Simulation summary

P at the Si position ($\mathrm{P_{Si}}$) (site 9 of 10) in monoclinic Sn$_{3}$GeSi$_{10}$ (#8) (1/50 substitution) was studied in optPBE-vdW (remark: doubtful: it includes the strain energy of another functional's geometry), where its substitutional energy equals 0.54 eV.

Cd substituting for Ag in AuAgIn4 (P4/mmm) (1 in 4) was studied in r2SCAN+SOC (remark: doubtful), where its substitutional energy equals 0.23 eV.